[rVV10+SOC] rhombohedral intermetallic La3Zr3Pd8 (space group R3, no. 146), same cell size and shape as La3Y3Pd8: near-Fermi-level density of states (DOS, window half-width ≈ 0.4 eV) = 0.734 states/eV per atom
[SOGGA] orthorhombic intermetallic Ni2CuSn (space group Amm2, no. 38) (remark: doubtful: it includes the strain energy of another functional's geometry): ΔH_f = -0.20 eV atom⁻¹